Computed values

DFT-LDA run on TaVSb2O10 in Cm, monoclinic (remark: doubtful: the cell and its end members may not have kept one structure) finished: enthalpy of mixing ΔH_mix from the Pm end members TaSbO5 and VSbO5 = -2.856 meV/atom